First-principles data

Within HSE06 hybrid DFT, LiBa2Sr2Bi3O12 (Fmmm) is found to have an average distance d_avg from Sr to the 12 nearest atoms of 2.955 Å.